## CuIrS2 in R-3m
HSE06 results
remark: doubtful: it includes the strain energy of another functional's geometry
enthalpy of formation: -0.49 eV per atom

## D03 Fe3Ge
r2SCAN+rVV10 results
remark: doubtful: it includes the strain energy of another functional's geometry
enthalpy of formation: -0.04 eV per atom

## AgAl5Co2Cu2 in Cm
r2SCAN results
enthalpy of formation: -0.21 eV per atom

## MgS4Se4Zn7 in P3m1
PBEsol results
enthalpy of formation: -0.81 eV per atom

## Ta4PtNi in P4/mcc
PBEsol results
enthalpy of formation: -0.32 eV per atom

## Al3GaP2Sb2 in Cm
HSE06 results
enthalpy of formation: -0.42 eV per atom

## Ag2Al7CaLa2 in R3m
r2SCAN-L results
remark: doubtful: it includes the strain energy of another functional's geometry
enthalpy of formation: -0.43 eV per atom

## KNa3Ag2SbBi in Pm
PBEsol results
enthalpy of formation: -0.29 eV per atom